Calculated properties

According to DD-PBE0 on HSE06 geometries, a Vac(Si)-H(i) pair in 4H-SiC (4H polytype, charge -1, spin 1, on the hexagonal site of Si, about C3v symmetry, nucleus: Si with 4 C at 1.83 to 1.91 Å, 1.83 Å from the atom with the most spin, mean of 6 alike) has a spin density integrated over the atom's Voronoi cell of 0.010 electrons.
At the r²SCAN ΔSCF on r²SCAN+rVV10 geometries level, a Hf atom (bonded to 4 N, and to 2 F of the surface) of intact adsorbed Hf(NMe2)4 on fluorinated (-111) surface of monoclinic HfO2 with 18.3 F atoms per nm² (coverage 0.76 × 10¹⁴ cm⁻²) (remark: its lab check passed, but had no case like this; the surface is metastable, as it has a lower form; its calibration, in a metal, may not carry over; a bond of the surface opens; less sure for a transition metal in a compound) shows a Hf 4f7/2 binding energy (referenced to the vacuum level of the adsorbate-free surface, calibrated to one measured line) of 23.09 eV.
At the ωB97M-V//PBE0-D3(BJ) level, the gas-phase reaction GeH3(OtBu) → GeH2(OtBu) + H shows a reaction enthalpy for bond cleavage at 298 K of 341.8 kJ mol⁻¹, a free energy change ΔG for the reaction at 298 K, 1 bar of 306 kJ mol⁻¹, a free energy change ΔG for the reaction at 500 K, 1 bar of 282 kJ mol⁻¹ and a free energy change ΔG for the reaction at 700 K, 1 bar of 256 kJ mol⁻¹.
At the HSE06 on r²SCAN geometries level, an In atom (bonded to 5 O; 3.49 Å from the defect) at an O vacancy holding two H (charge +2; as one H on metal and a hydroxyl; the missing O was bonded to 3 In; nearest metals In at 2.0 Å, In at 2.1 Å, In at 2.3 Å, Zn at 3.1 Å and In at 3.2 Å) in amorphous InGaZnO4 (a-InGaZnO4) (remark: such values missed their lab check, which had only other elements; a learned potential made the glass) shows a QCC C_Q for In-115 of -269 MHz.
According to B2GP-PLYP-D3(BJ)//ωB97X-D3(BJ), gaseous SiCl2I (name: dichloroiodosilyl radical) has an adiabatic ionization energy (AIE) of 7.57 eV.
At the scalar-relativistic LDA level, a pair of neutral Rb and Bi atoms in vacuum (lowest state found, impact parameter b = 0, vs. Ecm) (remark: not checked against measurements; lacks spin-orbit coupling, which matters here) shows a r_min at 1 eV of 2.394 Å, a r_min at 3 eV of 2.169 Å, a r_min at 10 eV of 1.879 Å, a r_min at 30 eV of 1.588 Å and a r_min at 100 eV of 1.263 Å.
According to CCSD(T)//ωB97X-D3(BJ), the gas-phase ion-pair formation e⁻ + SiCl2(OMe2) → SiCl(OMe2)⁺ + Cl⁻ + e⁻ (remark: not checked against measurements) has a thermochemical threshold at 0 K of 6.70 eV.
At the r²SCAN+rVV10 level, AlCl3 on SH/H-terminated Ge(100)-(2×1), one of each per dimer, with the SH groups all on one side of the dimer row (coverage 0.78 × 10¹⁴ cm⁻², molecular state) (remark: not checked against measurements; counts from the monomer, though the vapour can be largely dimers) shows a binding energy to the surface (negative if bound) of -1.34 eV.
According to RPBE//r²SCAN+rVV10, the etch step *Zr + *OH + HF(g) + HF(g) → *Zr-F + HF(g) + H2O(g) (HF turning OH into H2O, with a second HF as the proton's relay) on OH-covered m-ZrO2(-111) with 4.5 nm⁻² bridge-bonded OH (lateral cell area of 1.33 nm²) (remark: not checked against measurements) has a total binding energy of the two co-adsorbed molecules before reaction (negative if bound) of -0.77 eV, a net reaction energy including product desorption, relative to the separated reactants of -0.70 eV, a reaction energy with products still adsorbed, relative to the separated reactants of -1.75 eV and a combined desorption energy of the two gas-phase products of 1.05 eV.
At the HSE06-D3(BJ)//r²SCAN+rVV10 level, the etch step *Al + *NH2 + HF(g) + H2O(g) → *Al-F + H2O(g) + NH3(g) (HF turning NH2 into NH3, with H2O as the proton's relay) on AlN(10-10), with one NH2 on each top Al and one H on each top N (0.93 nm² cell) (remark: not checked against measurements) shows a total binding energy of the two coadsorbed reactants relative to the free molecules and surface (negative if bound) of -1.40 eV, an energy of the separated products relative to the separated reactants of -1.31 eV, a relative energy of the adsorbed product state (separated reactants = 0) of -1.40 eV and an E_des (both gaseous products together) of 0.09 eV.
According to r²SCAN+rVV10 on rev-vdW-DF2 geometries, an ordered monolayer of the alkyne C10H18 (Si-H* + R-C≡CH → Si-CH=CHR*, R = octyl) on Si(111) surface whose outermost atoms are each bonded to one terminal H (grafting density 3.13 molecules/nm², 2 per simulation cell) (remark: this kind of calculation missed its lab check; such changes were mostly too negative) has a coating-induced vacuum level shift without band bending of -0.93 eV.
According to optB86b-vdW on r²SCAN geometries, vacancy-mediated Na diffusion in NiSi (Pnma) (substitutional on the Si site, paired with a Si vacancy, b < a < c setting, chemical potentials limited by the elemental phases or spontaneous vacancy formation, competing compounds neglected) (remark: the same calculation in r2SCAN missed its lab check; diffusion in real samples may be far faster) has an activation energy of diffusion with equilibrium vacancies, Ni-rich of 2.18 eV and an activation energy of diffusion with equilibrium vacancies, Si-rich of 3.17 eV.
According to B2GP-PLYP-D3(BJ)//ωB97X-D3(BJ), electron-impact ion-pair formation from gas-phase Ge(O)H2 giving rearranged Ge(O)H⁺ and H⁻ (remark: not checked against measurements) has a thermochemical threshold at 0 K of 8.00 eV.
According to r²SCAN-D4//ωB97X-D3(BJ), the gas-phase dissociative electron attachment e⁻ + RhCp(CO)(py) → Rh(CO)(py) + Cp⁻ (py: pyridine) (remark: not checked against measurements) has a thermochemical threshold at 0 K of 1.38 eV.
At the LAK on r²SCAN geometries level, an O atom (bonded to 3 In and 1 Zn at 2.01 to 2.28 Å) in amorphous In-Ga-Zn-O (In:Ga:Zn = 3:1:2) (non-defective cell, melt-quench realization 4) (remark: such values missed their lab check; a learned potential made the glass) shows an electric quadrupole coupling constant C_Q of the O-17 nucleus of -2.64 MHz.
According to r2SCAN meta-GGA, Sn-for-Al substitution at the (101)[010] symmetric tilt grain boundary in the θ phase CuAl2 (0.92 nm² per solute atom) (remark: not checked against measurements; a lower structure of the clean boundary exists) has a Rice-Wang embrittlement energy per solute atom, signed negative for embrittlers and positive for cohesion enhancers, solute not redistributed after cleavage of -0.47 eV, a W_sep(segregated) − W_sep(clean), as-cleaved solute position of -0.08 J/m^2 and an E(solute at its as-cleaved free-surface site) − E(solute substituted in bulk CuAl2) of -0.84 eV.
At the DFT (PBEsol) level, a Pd(i) center in HfZrO4 (Pc) (ordered alloy, lowest-energy configuration along the migration path) (remark: a rival form or path lies close; not checked against measurements) shows a relaxation volume (charge state +2, electron reservoir at the VBM) of 16.2 Å^3 and a V_rel (q = +2, EF = CBM) of 20.7 Å^3.
At the HSE06 hybrid DFT level, tetragonal (P42/nmc) HfO2 with Ce on 12.5% of the cation sites, the dopants occupying adjacent cation planes in turn, normal to the c axis of the polar phase (variable-cell relaxation to zero stress, Hf28Ce4O64 supercell) (remark: not checked against measurements; the tetragonal cell is distorted, and is tetragonal only on average) shows a min(apc, bpc, cpc) of 5.133 Å, an intermediate pseudocubic lattice parameter of 5.141 Å and a longest pseudocubic lattice parameter of 5.172 Å.
At the RPBE + dilute-defect thermodynamics level, interstitial Li in Al3Li (Pm-3m) (remark: not checked against measurements; a host atom left its site as it relaxed; defects are too plentiful for the dilute model) shows an effective defect formation energy in the stoichiometric compound at low temperature of 2.00 eV.
At the rev-vdW-DF2//r²SCAN+rVV10 level, the ligand transfer F* + Hacac → acac* + HF, which hands acac to a top Al atom (originally bonded to 6 F) on α-AlF3(01-12) at its sixfold-coordinated site (lateral cell area of 1.92 nm²) (remark: not checked against measurements) shows an adsorption energy E_ads prior to reaction, with negative values for exothermic adsorption of -2.08 eV, a reaction energy with products still adsorbed, relative to the separated reactants of -1.97 eV and an overall reaction energy for the lowest-energy surface structure found, separated reactants to separated products of -1.05 eV.
According to r²SCAN ΔSCF on r²SCAN+rVV10 geometries, a C atom (in C2H6N; bonded to 3 H and N; one of 2 alike) of the adsorbed product of the step Hf(NMe2)4 → Hf(NMe2)3* + NMe2* on bare rutile-phase TiO2 (110) substrate (coverage 0.87 × 10¹⁴ cm⁻²) (remark: not checked against measurements; the product may have lower forms) has a C 1s BE shift from C attached to 3 H and one N in TDMAHf vapor of 0.24 eV, a C 1s BE shift due to initial-state effects, relative to C with bonds to 3 H and N in Hf(NMe2)4 vapor of 1.60 eV and a C 1s final-state shift referenced to C bonded to 3 H and N in gaseous TDMAHf of -1.36 eV.
At the HSE06 on r²SCAN geometries level, an In atom (bonded to 5 O; 2.71 Å from the defect) at an O vacancy (charge +2; the missing O was bonded to 4 In; nearest metals In at 2.2 Å, In at 2.4 Å, In at 2.4 Å, In at 2.7 Å and In at 4.0 Å) in amorphous In2O3 (a-In2O3) (remark: such values missed their lab check, which had only other elements; a learned potential made the glass) shows a QCC C_Q for In-115 of -212 MHz.
At the transition-state theory on ωB97M-V//r²SCAN+rVV10 level, the reaction O-H* + MoO2Cl2 → O-MoO2Cl* + HCl at a full inhibitor layer of trimethoxy(propyl)silane (bound by Si(nPr)(OMe)3 + H* → SiC5H13O2* + CH4O; 2.8 per nm²), less one molecule per cell, on a-SiO2 (4.1 OH/nm²) (in-plane cell area 1.45 nm², pressure of the gas 10 Pa) (remark: not checked against measurements; one patch of a glass that a learned potential made; the slab has a lower form; with estimated vibrations) shows an Arrhenius activation energy of the reaction from the adsorbed state at 400 °C of 0.92 eV, a lg(k/s⁻¹) for the reaction starting from the adsorbed state, 400 °C of 6.4, a log10(k_rev/s⁻¹) at 400 °C of 7.3, an Arrhenius desorption energy E_des of the gaseous product, T = 400 °C of 0.32 eV, a log10 k_des (k_des in s⁻¹) for the gaseous product at 400 °C of 12.9 and a log10 γ (γ = reaction probability per collision) at 400 °C of -4.8.
At the r²SCAN-D4//ωB97X-D3(BJ) level, the gas-phase dissociative ionization e⁻ + SiCl3(SH) → SiCl3 + SH⁺ + 2 e⁻ (remark: not checked against measurements) shows a thermochemical threshold at 0 K of 13.99 eV.